According to transition-state theory on ωB97M-V//r²SCAN+rVV10, bis(ethylcyclopentadienyl)ruthenium adsorbed on a full inhibitor layer of pivalic acid (bound by tBuCOOH + NH2* → C5H9O2* + NH3; 3.4 per nm²), less one molecule per cell, on amorphous Si3N4 with 4.3×10¹⁴ cm⁻² NH2 and 4.3×10¹⁴ cm⁻² NH (lateral cell area: 1.16 nm²) (remark: not checked against measurements; one patch of a glass that a learned potential made; the slab has a lower form; with estimated vibrations) has an Arrhenius activation energy of molecular desorption at 250 °C of 0.90 eV, a base-10 logarithm of the rate constant for desorption of the intact molecule in s⁻¹ at 150 °C of 7.4, a base-10 logarithm of the rate constant for desorption of the intact molecule in s⁻¹ at 250 °C of 9.5 and a base-10 logarithm of the rate constant for desorption of the intact molecule in s⁻¹ at 350 °C of 10.9.
At the transition-state theory on ωB97M-V//r²SCAN+rVV10 level, (dimethylamino)trimethylsilane adsorbed on pristine amorphous Al2O3 (lateral cell area: 1.11 nm²) (remark: not checked against measurements; one patch of a glass that a learned potential made) shows an Arrhenius activation energy of molecular desorption at 250 °C of 1.84 eV, a base-10 logarithm of the rate constant for desorption of the intact molecule in s⁻¹ at 150 °C of -2.8, a base-10 logarithm of the rate constant for desorption of the intact molecule in s⁻¹ at 250 °C of 1.4, a base-10 logarithm of the rate constant for desorption of the intact molecule in s⁻¹ at 350 °C of 4.2 and a base-10 logarithm of the rate constant for desorption of the intact molecule in s⁻¹ at 450 °C of 6.2.
At the transition-state theory on rev-vdW-DF2//r²SCAN+rVV10 level, tricarbonyl(1,3-cyclohexadiene)ruthenium adsorbed on bare W(110) slab (lateral cell area: 1.13 nm²) (remark: this method missed its lab check on desorption) shows an Arrhenius activation energy of molecular desorption at 250 °C of 5.07 eV, a base-10 logarithm of the rate constant for desorption of the intact molecule in s⁻¹ at 150 °C of -38.7, a base-10 logarithm of the rate constant for desorption of the intact molecule in s⁻¹ at 250 °C of -27.2, a base-10 logarithm of the rate constant for desorption of the intact molecule in s⁻¹ at 350 °C of -19.4 and a base-10 logarithm of the rate constant for desorption of the intact molecule in s⁻¹ at 450 °C of -13.7.
According to transition-state theory on r²SCAN+rVV10, trimethoxy(phenyl)silane adsorbed on amorphous SiO2 with 4.1 OH per nm² (1.45 nm² cell) (remark: not checked against measurements; one patch of a glass that a learned potential made; the slab has a lower form) has an Arrhenius activation energy of molecular desorption at 250 °C of 1.35 eV, a log10(ν_des / s⁻¹) for desorption of the intact molecule at 250 °C of 20.0, a base-10 logarithm of the rate constant for desorption of the intact molecule in s⁻¹ at 150 °C of 3.9, a base-10 logarithm of the rate constant for desorption of the intact molecule in s⁻¹ at 250 °C of 7.0, a base-10 logarithm of the rate constant for desorption of the intact molecule in s⁻¹ at 350 °C of 9.1 and a base-10 logarithm of the rate constant for desorption of the intact molecule in s⁻¹ at 450 °C of 10.6.
At the transition-state theory on r²SCAN+rVV10 level, (1-ethyl-1,4-cyclohexadiene)(ethylbenzene)ruthenium adsorbed on bare Ru(0001) slab (lateral cell area: 1.01 nm²) (remark: crowded by its periodic images; the adsorbed molecule has a nearly broken bond) shows an Arrhenius activation energy of molecular desorption at 250 °C of 3.51 eV, a log10(ν_des / s⁻¹) for desorption of the intact molecule at 250 °C of 18.6, a base-10 logarithm of the rate constant for desorption of the intact molecule in s⁻¹ at 150 °C of -23.3, a base-10 logarithm of the rate constant for desorption of the intact molecule in s⁻¹ at 250 °C of -15.2, a base-10 logarithm of the rate constant for desorption of the intact molecule in s⁻¹ at 350 °C of -9.8 and a base-10 logarithm of the rate constant for desorption of the intact molecule in s⁻¹ at 450 °C of -6.0.
At the transition-state theory on ωB97M-V//r²SCAN+rVV10 level, benzenethiol adsorbed on amorphous HfO2 surface with an OH density of 6.7 nm⁻² (lateral cell area: 1.19 nm²) (remark: not checked against measurements; one patch of a glass that a learned potential made) shows an Arrhenius activation energy of molecular desorption at 250 °C of 0.98 eV, a base-10 logarithm of the rate constant for desorption of the intact molecule in s⁻¹ at 150 °C of 5.9, a base-10 logarithm of the rate constant for desorption of the intact molecule in s⁻¹ at 250 °C of 8.1, a base-10 logarithm of the rate constant for desorption of the intact molecule in s⁻¹ at 350 °C of 9.6 and a base-10 logarithm of the rate constant for desorption of the intact molecule in s⁻¹ at 450 °C of 10.7.